Formula & Space group & Case & Method & Bulk modulus K [GPa] & experiment \\
\hline
Nb6AlAs & Pm-3 & - & PBEsol & 182 & - \\
Ga2AlPAs2 & Pm, monoclinic & - & GFN1-xTB (tight binding) & 57 & - \\
stishovite (silicon(IV) oxide) & P42/mnm, tetragonal & at p = 8 GPa & PBE+D3(BJ) & 325 & SiO2 (stishovite, P42/mnm): bulk modulus = 288 GPa (isothermal, based on K' = 6) \\
WMoTe4 & P-6m2, hexagonal & - & rVV10 & 40 & - \\
CrNbN2 & Fd-3m, cubic & - & PBEsol & 302 & - \\
barium disulfide (BaS2) & C2/c, monoclinic & - & r2SCAN & 38 & - \\
BiRuO3 & R3c, rhombohedral & - & SevenNet-l3i5 (machine-learned potential) & 138 & - \\
InGaN2 & P3m1 & on the lattice of InAlN2 & LDA & 194 & - \\
SiGeO4 & Cmmm & - & PET-OMat-S+D3(BJ) (machine-learned potential) & 249 & - \\
ScFe2BiO6 & R3, rhombohedral & - & SevenNet-0 (machine-learned potential) & 118 & - \\
titanium orthosilicate (TiSiO4) & Pmma, orthorhombic & - & rigid-ion Morse (force field) & 109 & - \\
In4GaAs5 & I-4m2 & - & PBE & 50 & - \\